DFT results

* a-InGaZnO$_{4}$ (low density, 4.75 g/cc), Ga atom (bonded to 4 O; 3.62 Å from the defect) at an O vacancy (charge +2; the missing O was bonded to 2 In and 2 Zn; nearest metals Zn at 1.9 Å, Zn at 2.3 Å, In at 2.3 Å, In at 3.0 Å and Zn at 3.3 Å): r²SCAN (remark: not checked against measurements; a learned potential made the glass; the structure isn't a minimum in HSE06; includes a lasting rearrangement of the glass; without the cell's charged background, about 0.2 eV higher per unit of positive charge; with the core hole its sign may differ) Ga 1s BE shift (initial state only) vs. mean Ga BE of the defect-free film 0.10 eV, initial-state Ga 1s core-level binding energy shift relative to the same atom in the defect-free structure 0.06 eV